Within GGA-PBE, Ti3Ta5C4 in P3m1, No. 156 (-1.5% uniaxial strain along [0001]) is found to have an energy relative to the unstrained cell of 3.402 meV/atom and a uniaxial stress, positive in tension of -5.556 GPa.

A two-dimensional crystal of GaS (gallium(II) sulfide) was studied in GGA-PBEsol (remark: without LO-TO splitting), where its highest zone-center phonon frequency equals 355 cm-1.